PET-OMat-S (machine-learned potential) gives PbScGd [No. 139] a heat of formation of -0.46 eV atom⁻¹.

GGA-PBEsol predicts that ordered PtSi₀.₅Sn₀.₅ [No. 43] has an incompressibility of 162 GPa.

GGA-PBEsol predicts that Zn₂MgRb₂S₄ [No. 12] has a lowest zone-centre optic mode frequency (negative when imaginary) of 58.20 cm^-1.

r2SCAN+D4 gives C₂H₁₂N₁₂O₄ [No. 15] an electron effective mass of 7.12 mₑ.